First-principles data

Task: estimate the rev-vdW-DF2 result for Ti(N(CH3)2)2Cl2 adsorbed on Si-terminated C54-TiSi2(111) precovered with 17.6 Ti per nm² (periodic surface cell of 1.36 square nanometres) (remark: the program warned about an electronic state; an adsorbed state may be short-lived; it may split as it lands).
Answer: shortest bond from adsorbate Ti to surface Ti 2.71 Å, shortest bond from adsorbate N to surface Ti 2.10 Å, shortest bond from adsorbate C to surface Ti 2.50 Å, shortest bond from adsorbate H to surface Ti 2.06 Å, shortest bond from adsorbate Cl to surface Ti 2.48 Å and longest Ti-N bond length within the adsorbate 2.20 Å

Q: What does rev-vdW-DF2 give for TiCpCl2 adsorbed on Si/Ti-terminated Ti5Si3(0001) (remark: the program warned about an electronic state; an adsorbate's ring lies on the surface, and has nearly left its metal)?
A: The shortest bond from adsorbate Ti to surface Ti is 2.57 Å, the shortest bond from adsorbate Ti to surface Si is 2.70 Å, the shortest bond from adsorbate C to surface Ti is 2.26 Å, the shortest bond from adsorbate Cl to surface Ti is 2.42 Å, the longest C-C bond length within the adsorbate is 1.46 Å and the Ti-C bond length within the adsorbate is 2.54 Å.